First-principles data

Formula & Symmetry & Case & Theory & Remark & Result \\
\hline
α-cristobalite SiO2(101) with 4.9 single silanols per nm² & - & N atom (in C5H15N2O3Sn; bonded to 2 C and Sn; accepting an H bond from O; one of 2 alike) of the adsorbed product of the step O-SnMe(NMe2)2* + O3 → O-Sn(NMe2)2(OOOMe)* (earlier: SnMe(NMe2)3 binds at O-H and loses NMe2 as HNMe2), coverage 0.61 per nm² & r2SCAN on r2SCAN+rVV10 geometries & the product may have lower forms & Bader effective charge of nitrogen in the ground state -1.26 e; final-state Bader charge of N, including the core-hole charge -1.18 e; adsorbate's uptake of Bader electrons in response to core ionisation (overstates the charge transfer) 0.15 \\
wurtzite AlN & P63mc & B on Al's site next to Be on Al's site, charge -1 & DFT (r2SCAN) & - & Bader charge of one N atom 1.0 Å from the defect center -2.32 e; average partial charge from Bader analysis of 2 nitrogen atoms 2.3 Å away from the defect center -2.33 e; average partial charge from Bader analysis of 2 nitrogen atoms 2.4 Å away from the defect center -2.40 e; Bader charge of one Al atom 2.5 Å from the defect center 2.39 e; average partial charge from Bader analysis of 3 aluminum atoms 2.6 Å away from the defect center 2.39 e; Bader charge of one N atom 3.1 Å from the defect center -2.31 e \\